Computed values

formula & symmetry & system & functional & remark & result \\
\hline
ordered HgS0.75Te0.25 & Amm2 & cell parameters taken from Cd4S3Te & PBEsol & without LO-TO splitting & highest-frequency Γ mode without LO–TO splitting 274 1/cm \\
ScYRb2S4 & P-3m1 & - & PET-OMat-S (machine-learned potential) & - & min. optical phonon freq. at Γ (imag. as negative) 49.13 1/cm; Tr(κL)/3 at 300 K 3.108 W/mK; lattice contribution to the thermal conductivity normal to the c axis at 300 K 3.703 W/mK; c-axis lattice thermal conductivity at 300 K 1.918 W/mK; mean phonon thermal conductivity κph at 300 K, excluding phonon-isotope scattering 3.127 W/mK \\
NiCoHfSi3 & R3m & - & r2SCAN & without LO-TO splitting & highest-frequency Γ mode without LO–TO splitting 348 1/cm \\
GeTiO4 & P2_1/c & - & rev-vdW-DF2 & doubtful: it includes the strain energy of another functional's geometry & E_f -2.50 eV per atom \\
Sr3Sc2O6 & I4/mmm & - & PBEsol & - & directionally averaged hole effective mass (harmonic mean) 1.257 m_e; VRH shear modulus G 52.70 GPa; modulus of elasticity (Hill average) 136.6 GPa; elastic stiffness c11 172.2 GPa; elastic stiffness c12 110.5 GPa \\
Pt2NbMg & P4/mmm & - & PET-OMAD-S (machine-learned potential) & - & min. optical phonon freq. at Γ (imag. as negative) 88.96 1/cm \\
β-AgMgSb & P4/nmm & under biaxial strain of +0.75% in the (100) plane & CHGNet 0.3.0 (machine-learned potential) & - & min. optical phonon freq. at Γ (imag. as negative) 42.58 1/cm \\
InAl3Sb4 & Pmm2 & +0.8% uniaxial strain along [100] & r2SCAN & - & V/N 30.9 Å³ per atom \\